crystal & symmetry & system & method & single-grain lattice thermal conductivity κ$_l$ (a axis, 100 nm grain) [W/mK] & grain-interior phonon thermal conductivity parallel to b at 100 nm grain size [W/mK] & c-axis lattice thermal conductivity of a single 100 nm grain [W/mK] \\
\hline
Cu2WO5 & C2/m & at 300 K & r²SCAN & 1.5 & 1.0 & 1.1 \\